First-principles data

Task: estimate the B2GP-PLYP-D3(BJ)//ωB97X-D3(BJ) result for WF4⁺ formation from gas-phase WOF4 (e⁻ + WOF4 → WF4⁺ + O + 2e⁻) (remark: not checked against measurements).
Answer: E_th (thermochemical, 0 K) 16.29 eV

Task: estimate the PBE0-D3(BJ)//ωB97X-D3(BJ) result for the gas-phase dissociative electron attachment e⁻ + Hf(MeCp)2Me(OMe) → Hf(MeCp)2Me⁻ + OCH3 (remark: not checked against measurements).
Answer: E_th (thermochemical, 0 K) 4.25 eV

Q: What does r2SCAN-D4//ωB97X-D3(BJ) give for the gas-phase negative-ion formation process IrF + e⁻ → F + Ir⁻ (remark: not checked against measurements; includes a large, rough spin-orbit shift)?
A: The E_th (thermochemical, 0 K) is 2.73 eV.

Task: estimate the PBE0-D3(BJ)//ωB97X-D3(BJ) result for the gas-phase dissociative ionization e⁻ + InH(NMe2)2 → In(NMe2)2⁺ + H + 2 e⁻ (remark: not checked against measurements; a ground state's spin is unsure).
Answer: E_th (thermochemical, 0 K) 9.20 eV

Q: What does ωB97M-V//ωB97X-D3(BJ) give for the process SnH2I(g) + e⁻ → SnH2(g) + I⁺(g) + 2e⁻ (remark: not checked against measurements)?
A: The E_th (thermochemical, 0 K) is 11.96 eV.

Q: What does r2SCAN-D4//ωB97X-D3(BJ) give for the dissociative (e,2e) ionization of gas-phase V(OH)3 to OH⁺ and neutral V(OH)2 (remark: not checked against measurements)?
A: The E_th (thermochemical, 0 K) is 17.05 eV.

Task: estimate the PBE0-D3(BJ)//ωB97X-D3(BJ) result for the gas-phase dissociative ionization e⁻ + SrCp2 → SrCp + Cp⁺ + 2 e⁻ (remark: not checked against measurements).
Answer: E_th (thermochemical, 0 K) 11.95 eV

Task: estimate the B2GP-PLYP-D3(BJ)//ωB97X-D3(BJ) result for the formation of the Zn(GeH3)⁺/Cl⁻ ion pair in electron collisions with free Zn(GeH3)Cl molecules (remark: not checked against measurements).
Answer: E_th (thermochemical, 0 K) 7.76 eV

Q: What does r2SCAN-D4//ωB97X-D3(BJ) give for the gas-phase ion-pair formation e⁻ + GaH2(NHtBu) → GaH2⁻ + NHtBu⁺ (rearranged) + e⁻ (remark: not checked against measurements)?
A: The E_th (thermochemical, 0 K) is 7.46 eV.

Q: What does ωB97M-V//ωB97X-D3(BJ) give for dissociative electron capture by gaseous IrOI2 to give IrI2⁻ and atomic oxygen (remark: not checked against measurements; unsure, as CCSD(T) disagrees; includes a large, rough spin-orbit shift)?
A: The E_th (thermochemical, 0 K) is 0.75 eV.

Task: estimate the CCSD(T)//ωB97X-D3(BJ) result for the gas-phase electron-impact dissociative ionization Pb(OH) + e⁻ → OH⁺ + Pb + 2e⁻ (remark: not checked against measurements; an atom's spin-orbit lowering may be too small).
Answer: E_th (thermochemical, 0 K) 15.79 eV

Q: What does r2SCAN-D4//ωB97X-D3(BJ) give for the gas-phase dissociative electron attachment e⁻ + VO(OMe)3 → VO(OMe)2⁻ + OCH3 (remark: not checked against measurements)?
A: The E_th (thermochemical, 0 K) is 2.91 eV.

Task: estimate the PBE0-D3(BJ)//ωB97X-D3(BJ) result for the gas-phase ion-pair formation e⁻ + FeCl → Fe⁺ + Cl⁻ + e⁻ (remark: not checked against measurements; a ground state's spin is unsure).
Answer: E_th (thermochemical, 0 K) 7.83 eV

Q: What does ωB97M-V//ωB97X-D3(BJ) give for the gas-phase dissociative electron attachment e⁻ + IrI → Ir⁻ + I (remark: not checked against measurements)?
A: The E_th (thermochemical, 0 K) is 1.18 eV.

Q: What does ωB97M-V//ωB97X-D3(BJ) give for the gas-phase ion-pair formation e⁻ + GeHEt → GeH⁻ + C2H5⁺ + e⁻ (remark: not checked against measurements)?
A: The E_th (thermochemical, 0 K) is 9.45 eV.

Task: estimate the ωB97M-V//ωB97X-D3(BJ) result for the gas-phase dissociative ionization e⁻ + HfCp2(OMe)2 → HfCp(OMe)2⁺ + Cp + 2 e⁻ (remark: not checked against measurements).
Answer: E_th (thermochemical, 0 K) 9.32 eV